{"compound": "Rh5Sc2Te", "space_group": "Pbam", "method": "DFT (r2SCAN)", "ε_2^inter(3 eV)": 17, "ε_2^inter(5 eV)": 11}
{"compound": "Ni4CaGe", "space_group": "Cmmm", "method": "DFT (r2SCAN)", "ε_2^inter(3 eV)": 8.6, "ε_2^inter(5 eV)": 5.5}
{"compound": "ordered Hf2In0.5Ga0.5P", "space_group": "P-6m2", "method": "DFT (r2SCAN)", "ε_2^inter(0.5 eV)": 51, "ε_2^inter(0.75 eV)": 39, "ε_2^inter(1 eV)": 33, "ε_2^inter(1.25 eV)": 27, "ε_2^inter(1.5 eV)": 23, "ε_2^inter(2 eV)": 19}
{"compound": "TaS2", "space_group": "C2/m", "method": "r2SCAN+rVV10", "ε_2^inter(3 eV)": 3.2, "ε_2^inter(5 eV)": 7.0}
{"compound": "Pt3Pd4P2", "space_group": "P-1", "method": "DFT (r2SCAN)", "ε_2^inter(3 eV)": 12, "ε_2^inter(5 eV)": 7.6}
{"compound": "Au5SrSb2", "space_group": "Immm", "method": "DFT (r2SCAN)", "ε_2^inter(3 eV)": 11, "ε_2^inter(5 eV)": 5.6}
{"compound": "GaPtMo3N", "space_group": "P213", "method": "DFT (r2SCAN)", "ε_2^inter(0.5 eV)": 110, "ε_2^inter(0.75 eV)": 78, "ε_2^inter(1 eV)": 46, "ε_2^inter(1.25 eV)": 36, "ε_2^inter(1.5 eV)": 32, "ε_2^inter(2 eV)": 32}
{"compound": "Al6PtTb2Si4", "space_group": "R-3m", "method": "DFT (r2SCAN)", "ε_2^inter(3 eV)": 17, "ε_2^inter(5 eV)": 12}